Calculated properties

| compound | symmetry | system | method | electron conductivity mass m*c from the HSE06 band structure [m_e] |
|---|---|---|---|---|
| stannite-type Cu2ZnSiSe4 | - | carriers: electrons | a thermal average over PBEsol's bands (fitted to HSE06's, with spin-orbit coupling) | 0.160 |
| RbRhTe2 | P63/mmc | - | a thermal average over PBEsol's bands (fitted to HSE06's, with spin-orbit coupling) | 0.313 |
| chalcopyrite BeSnP2 | - | carriers: electrons | a thermal average over PBEsol's bands (fitted to HSE06's, with spin-orbit coupling) | 0.344 |
| ordered Cd0.5Zn0.5Se0.5S0.5 | R3m | - | a thermal average over PBEsol's bands (fitted to HSE06's) | 0.167 |
| WTeSe | R3m | carriers: electrons | a thermal average over PBEsol's bands (fitted to HSE06's, with spin-orbit coupling) | 0.448 |
| ErTeI | Pmmn | - | a thermal average over PBEsol's bands (fitted to HSE06's) | 0.663 |
| CuCdZnAlTe4 | I-4 | carriers: electrons | a thermal average over PBEsol's bands (fitted to HSE06's) | 0.139 |
| α-PbO2-type GeO2 | - | carriers: electrons | a thermal average over PBEsol's bands (fitted to HSE06's) | 0.260 |
| Ag2InAlSe4 | I-4 | carriers: electrons | a thermal average over PBEsol's bands (fitted to HSE06's) | 0.153 |
| AgZn2GaSe4 | I-42m | carriers: electrons | a thermal average over PBEsol's bands (fitted to HSE06's) | 0.136 |
| TbBiO3 | R-3 | carriers: electrons | a thermal average over PBEsol's bands (fitted to HSE06's) | 0.679 |
| BeP2 | C2/c | carriers: electrons | a thermal average over PBEsol's bands (fitted to HSE06's) | 0.450 |
| orthorhombic ZnGeN2 | Pna21 | - | a thermal average over PBEsol's bands (fitted to HSE06's) | 0.224 |
| molybdenite (MoS2) | P63/mmc | carriers: electrons | a thermal average over PBEsol's bands (fitted to HSE06's, with spin-orbit coupling) | 0.650 |